{"compound": "OH adsorbate on the clean (111) surface of nickel", "system": "molecular adsorbate, areal density 1.20 nm⁻²", "method": "r2SCAN+rVV10", "shortest bond from adsorbate O to surface Ni [Å]": 1.95, "largest change in O-H bond length on adsorption [Å]": -0.011}
{"compound": "CH3CHO on Ni-terminated delta-Ni2Si(100) (axes b < a < c)", "method": "rev-vdW-DF2", "shortest bond from adsorbate O to surface Ni [Å]": 1.93, "longest C-H bond length within the adsorbate [Å]": 1.11, "C-C bond length within the adsorbate [Å]": 1.48, "C-O bond length within the adsorbate [Å]": 1.24}